O-site H (H_O) in an amorphous InGaZnO$_{4}$ model cooled at 3 K/ps, mean value over the sites / r2SCAN + transition-state theory (remark: a learned potential made the glass; not checked against measurements; in r2SCAN it would probably ionise first at some sites) / common logarithm of the jump frequency in s⁻¹, lowest-barrier step from H on a metal to a hydroxyl group, charge +1, 100 °C: -2.6 / common logarithm of the jump frequency in s⁻¹, lowest-barrier step from H on a metal to a hydroxyl group, charge +1, 250 °C: 2.0 / common logarithm of the jump frequency in s⁻¹, lowest-barrier step from H on a metal to a hydroxyl group, charge +1, 400 °C: 4.6
interstitial H$_{2}$ in a-InGaZnO with In:Ga:Zn = 1:1:2, mean of void-adjacent sites / DD-PBE0 + transition-state theory with r2SCAN prefactors (remark: a learned potential made the glass; not checked against measurements) / log10 of the lowest-energy-barrier H$_{2}$ hop rate per second at 100 °C (charge 0): 0.0 / log10 of the lowest-energy-barrier H$_{2}$ hop rate per second at 250 °C (charge 0): 3.5 / log10 of the lowest-energy-barrier H$_{2}$ hop rate per second at 400 °C (charge 0): 5.5
an interstitial H2 molecule in amorphous In-Ga-Zn oxide (In:Ga:Zn = 2:1:3), mean over sites beside voids / HSE06 (relaxed in HSE06) + transition-state theory with r2SCAN prefactors (remark: a learned potential made the glass; not checked against measurements) / log10 of the lowest-energy-barrier H$_{2}$ hop rate per second at 100 °C (charge 0): -1.7 / log10 of the lowest-energy-barrier H$_{2}$ hop rate per second at 250 °C (charge 0): 2.3 / log10 of the lowest-energy-barrier H$_{2}$ hop rate per second at 400 °C (charge 0): 4.6
V_OH defect (one H inside an O vacancy) in a-In-Ga-Zn-O with In:Ga:Zn = 3:1:2, mean value over the sites / r2SCAN + transition-state theory (remark: a learned potential made the glass; not checked against measurements; in r2SCAN it would probably ionise first at some sites) / common logarithm of the jump frequency in s⁻¹, lowest-barrier step from H on a metal to a hydroxyl group, charge +1, 100 °C: -2.3 / common logarithm of the jump frequency in s⁻¹, lowest-barrier step from H on a metal to a hydroxyl group, charge +1, 250 °C: 2.1 / common logarithm of the jump frequency in s⁻¹, lowest-barrier step from H on a metal to a hydroxyl group, charge +1, 400 °C: 4.7